[r2SCAN+rVV10 with HSE06 band edges] P-3m1 CaZn2As2(0001) on P63/mmc MoS2(0001): VBO (CaZn2As2 relative to MoS2) = 1.15 eV, CBO (CaZn2As2 relative to MoS2) = 0.91 eV
[r2SCAN+rVV10] C2/c Nb2O5(100) on I-42d AgAlTe2(101): work of separation W_sep = 0.59 J m-2, smallest cross-interface atomic separation = 1.73 Å, interface dipole (ID) = -0.53 eV
[r2SCAN+rVV10] TaN-ended Ta2N(10−11)/NiAl(110) interface: work of separation W_sep = 2.63 J m-2, effective work of adhesion min(W_sep, 2γ_metal) = 2.63 J m-2, wetting angle = 72 °, interfacial separation = 2.01 Å
[r²SCAN] Pd3Hf on amorphous SiO2 (remark: a learned potential made the glass): effective work function of the metal on the dielectric = 4.142 eV, vacuum work function of the separated metal slab = 4.365 eV, unrelaxed Wad = 0.563 J m-2
[r2SCAN+rVV10 with HSE06 band edges] film of hexagonal Be(10-10) on triclinic HfZrO4(101) [baddeleyite (-101)] (remark: this method failed a lab check: a barrier's change between two metals on one substrate): Schottky barrier Φn = 0.91 eV, Schottky barrier Φp = 4.46 eV
[r2SCAN+rVV10 with HSE06 band edges] rutile-type TiO2(101)/V(110) interface: Schottky barrier Φn = 0.44 eV
[r2SCAN+rVV10 with HSE06 band edges] Fm-3m Mg2Si(110) on I4/mmm KAgO(101): VBO (Mg2Si relative to KAgO) = 2.01 eV, CBO (Mg2Si relative to KAgO) = -0.42 eV
[r²SCAN] ZnS(001)–Ti3Rh5 interface: interfacial energy γ = 1.04 J m-2